{"compound": "hcp Ru Σ7 (21-30)[0001] symmetric tilt GB with Si at the boundary", "system": "solute coverage 1.64 atoms/nm²", "method": "r2SCAN", "remark": "this method missed its lab check", "lowest segregation energy E_seg,min with respect to the most stable solute site in bulk Ru (negative if bound) [eV]": -1.37}